Computed values

formula & case & method & remark & vibrational zero-point term in the forward activation barrier for ¹H [eV] & zero-point energy of the transition state minus that of the reactant state, with deuterium [eV] & zero-point vibrational energy correction to the reverse activation barrier, ordinary hydrogen (¹H) [eV] & zero-point contribution to the barrier of the back reaction with deuterium [eV] & reaction-energy shift from zero-point motion for ¹H [eV] & ZPE correction to ΔE_rxn with D in place of H [eV] \\
\hline
Si dangling bond back-bonded to three Si atoms near the HfSiO4/Si(001) interface & 0.6 Å into the Si from interface 1, the upper (001) face of Si against HfSiO4, total charge +1, reaction: Si-H → bare Si + H in a nearby bond & r2SCAN & one path at one site in one model; only H's modes are counted; the same calculation in HSE06 missed its lab check & -0.071 & -0.050 & -0.063 & -0.045 & -0.008 & -0.005 \\
a regular Al-O bond near the interface of Al2O3 on As-terminated In0.5Ga0.5As(001) & 1.0 Å into the amorphous Al2O3 from interface 1, the upper As-terminated (001) face of In0.5Ga0.5As against Al2O3, total charge 0, reaction: Al-O + HCl → Al-Cl + H-O & r2SCAN & one path at one site in one model; the bonds that change differ from those named; an end point may not be fully relaxed; more than one step, with one saddle converged; the path dips below its start; only H's modes are counted; not checked against measurements & -0.058 & -0.041 & -0.167 & -0.118 & 0.108 & 0.077 \\